Simulation summary

monoclinic HfTi$_4$N$_6$ (C2/m, No. 12), v$_{\mathrm{N}}^{0}$ defect, nitrogen chemical potential at its upper limit by r2SCAN meta-GGA -> formation energy E$_f$ 2.70 eV
Ruddlesden-Popper Sr$_2$ZrO$_4$ by r2SCAN meta-GGA -> V/N 15.5 Å3/atom
orthorhombic Zr$_2$Ni$_3$Ga$_5$ (Ibam, No. 72) by r2SCAN meta-GGA -> V/N 15.1 Å3/atom
wurtsalt ZnZrN2 (P3m1) by DD-r²SCANH with spin-orbit coupling -> theoretical E$_g$ 3.32 eV
double perovskite Sr$_2$ZnMoO$_6$ (I4/m, No. 87) by HSE06 hybrid DFT -> n-type Fermi surface complexity factor N$_v$*K* from HSE06 2.4, smallest principal electron effective mass (HSE06) 1.27 m₀, HSE06 electron effective mass along the heaviest direction 2.22 m₀, minimum same-k energy spacing from the lowest conduction band to the next near the conduction band minimum in HSE06 0.52 eV, assured electron complexity factor (HSE06) 2.4, assured HSE06 electron DOS effective mass 3.17 m₀
triclinic MgV$_4$O$_{10}$ (P$\bar{1}$, No. 2) by r2SCAN meta-GGA -> elongation of the Wulff polyhedron 1.45, particle flatness (Wulff model) 1.05, surface area fraction of the dominant form on the equilibrium crystal shape 22 %, surface energy weighted by Wulff facet area fractions 0.648 J/m², formation energy E$_f$ of 5 nm NPs -2.569 eV/atom, sphericity of the equilibrium crystal shape 0.89
tetragonal AgCu$_{16}$Mg$_8$Ge$_7$Te$_{32}$ (I$\bar{4}$2m, No. 121) by r²SCAN+rVV10 -> V/N 28.0 Å3/atom
hexagonal GdPdZn (P$\bar{6}$2m, No. 189) by r²SCAN+rVV10 -> V/N 19.6 Å3/atom